{"compound": "hexagonal GaN", "system": "Si dopant on a N site (Si_N), μ_tot(q = +4) = 1 μB, μ_tot(q = +3) = 0 μB, q = +4 in a metastable atomic configuration", "method": "HISS", "remark": "it has rearranged away from the named sites; one charge is never the lowest (negative U); the same atoms are lower as another defect; an unsure charge correction", "mass-weighted displacement ΔQ between the charge states (+4/+3) [amu^½ Å]": 2.40, "largest displacement of an atom between the charge states (+4/+3) [Å]": 0.13}
{"compound": "InGaZnO₄", "space_group": "P2/m", "system": "defect pair of a H interstitial and a Ga-site vacancy (Hᵢ–V_Ga), cation-ordered cell, M = 1 μB at charge +1, M = 0 μB at charge 0", "method": "HSE", "remark": "one charge is never the lowest (negative U)", "mass-weighted displacement ΔQ between the charge states (+1/0) [amu^½ Å]": 3.14, "largest displacement of an atom between the charge states (+1/0) [Å]": 0.15}
{"compound": "beta-Si3N4", "space_group": "P63/m", "system": "P on N's site, on the N site with 3 Si neighbours at a mean 1.74 Å, net spin 1 μB at charge -1 and 0 μB at charge -2, in a metastable form at charge -2", "method": "HSE", "remark": "one charge is never the lowest (negative U)", "mass-weighted displacement ΔQ between the charge states (-1/-2) [amu^½ Å]": 2.62, "largest displacement of an atom between the charge states (-1/-2) [Å]": 0.26}
{"compound": "Si-I", "system": "Cl substitutional (Cl_Si), total spin moment of 1 μB in the +2 charge state and 0 μB in the +1 charge state", "method": "DD-r2SCAN", "remark": "the spin is unsure; may be a broken-symmetry spin state", "mass-weighted displacement ΔQ between the charge states (+2/+1) [amu^½ Å]": 1.45, "largest displacement of an atom between the charge states (+2/+1) [Å]": 0.19}
{"compound": "alpha-quartz SiO₂", "space_group": "P3₂21", "system": "silicon–oxygen divacancy (V_Si–V_O), total spin moment of 1 μB in the -1 charge state and 0 μB in the -2 charge state", "method": "HSE", "remark": "it has rearranged away from the named sites", "mass-weighted displacement ΔQ between the charge states (-1/-2) [amu^½ Å]": 2.52, "largest displacement of an atom between the charge states (-1/-2) [Å]": 0.32}
{"compound": "wurtzite AlN", "system": "N on the Al site (N_Al), μ_tot(q = -2) = 2 μB, μ_tot(q = -3) = 1 μB, q = -3 in a metastable atomic configuration", "method": "HSE", "mass-weighted displacement ΔQ between the charge states (-2/-3) [amu^½ Å]": 2.60, "largest displacement of an atom between the charge states (-2/-3) [Å]": 0.53}
{"compound": "monoclinic HfO₂", "space_group": "P2₁/c", "system": "Ru interstitial (Ruᵢ), total spin moment of 2 μB in the +4 charge state and 1 μB in the +3 charge state", "method": "r²SCAN", "remark": "an unsure charge correction", "mass-weighted displacement ΔQ between the charge states (+4/+3) [amu^½ Å]": 2.18, "largest displacement of an atom between the charge states (+4/+3) [Å]": 0.12}
{"compound": "monoclinic Ga₂O₃", "system": "Ag dopant on a Ga site (Ag_Ga), Ga site with 6 O ligands, mean bond length 2.00 Å, net spin moment 2 μB when the charge is 0 and 1 μB when it is -1", "method": "HISS", "mass-weighted displacement ΔQ between the charge states (0/-1) [amu^½ Å]": 2.08, "largest displacement of an atom between the charge states (0/-1) [Å]": 0.27}